Computed values

ScAl3N4 (Cm, no. 8), +1% biaxial strain in the (100) plane by GLLB-SC -> directionally averaged hole effective mass (harmonic mean) 2.546 m_0
Zn3SSeTe (P3m1, no. 156) by PBE+D4 (remark: doubtful: it includes the strain energy of another functional's geometry) -> formation enthalpy -0.60 eV per atom
epsilon-Fe by DFT-LDA -> average DOS within approximately ±0.2 eV of the Fermi level 1.137 states/eV per atom, ⟨vF⟩ 3.948 10⁵ m/s
Sr6Ru2ZnO12 (C2/m), +0.75% biaxial strain in the (001) plane by PET-OMat-S (machine-learned potential) -> strain energy 0.694 meV per atom, mean biaxial stress (tension positive) 1.047 GPa
Bi2Se3, ultrathin sheet by DFT-LDA -> IP 6.09 eV
LiSiNO (Pca21, no. 29), -2.4% uniaxial strain along [010] by DFT (PBE) -> cell volume per atom 9.9 Å³/atom
LiNaO2 (P4/mmm) by MACE-MPA-0 (machine-learned potential) -> cell volume per atom 11.3 Å³/atom
9R-BaMnO3 (R-3m) by DFT (PBE) (remark: not the ground state) -> total magnetic moment per atom 0.60 μ_B/atom
Cd2AsF (R-3m, no. 166), at 10 GPa by DFT (PBEsol) -> theoretical band gap 0.00 eV
Co3NiSi8 (Pmmm) by DFT (PBEsol) -> a-axis length 3.761 angstrom, b 5.324 angstrom, c-axis lattice parameter 7.530 angstrom, crystallographic density Dx 5.068 g cm⁻³, ⟨dNN⟩ 2.293 angstrom, shortest bond length from Ni to its first coordination sphere 2.313 angstrom
ZrTaNb2N4 (R-3m, no. 166), at 8 GPa by DFT (PBEsol) -> average DOS within approximately ±0.2 eV of the Fermi level 0.379 states/eV per atom
Al3P2As (P3m1, no. 156) by DFT (PBEsol) -> cell volume per atom 21.3 Å³/atom